Task: estimate the DFT (LDA) result for ZrCuGaSn in P1̄, #2.
Answer: DOS near E_F (about ±0.4 eV) 0.361 states/eV per atom

Task: estimate the DFT (r2SCAN) result for WNbSi₄ in P4/nmm, #129.
Answer: DOS near E_F (about ±0.4 eV) 0.217 states/eV per atom